| formula | symmetry | case | functional | result |
|---|---|---|---|---|
| orthorhombic NaTaO3 | Pnma | - | GGA-PBEsol | lowest zone-center optical phonon frequency (negative if imaginary) 60.49 cm^-1; mean clamped-ion dielectric constant 5.340; isotropically averaged refractive index n(λ → ∞) 2.311 |
| SrSi2 | I4/mmm | - | GGA-PBE | lowest zone-center optical phonon frequency (negative if imaginary) 154.3 cm^-1 |
| Sr2PtSeO6 | I4/m | - | MACE-MPA-0 (machine-learned potential) | lowest zone-center optical phonon frequency (negative if imaginary) -177.7 cm^-1 |
| Sc2InAlN4 | R-3m | +1% uniaxial strain parallel to [0001] | GGA-PBEsol | lowest zone-center optical phonon frequency (negative if imaginary) 115.3 cm^-1; mean clamped-ion dielectric constant 8.554; isotropically averaged refractive index n(λ → ∞) 2.925 |
| Ga2Al2NP3 | Pm | - | GGA-PBE | lowest zone-center optical phonon frequency (negative if imaginary) 81.89 cm^-1 |
| Li2CdGeSe4 | I-42m | - | GGA-PBE | lowest zone-center optical phonon frequency (negative if imaginary) 54.79 cm^-1; mean clamped-ion dielectric constant 6.328; isotropically averaged refractive index n(λ → ∞) 2.515 |
| 3R-WS2 | R3m | -2% biaxial strain in the (10-10) plane | optB88-vdW | lowest zone-center optical phonon frequency (negative if imaginary) 291.4 cm^-1 |
| KCuH3 | I4/mcm | -2.4% uniaxial strain parallel to [110] | PET-OMat-S+D3(BJ) (machine-learned potential) | lowest zone-center optical phonon frequency (negative if imaginary) 95.94 cm^-1 |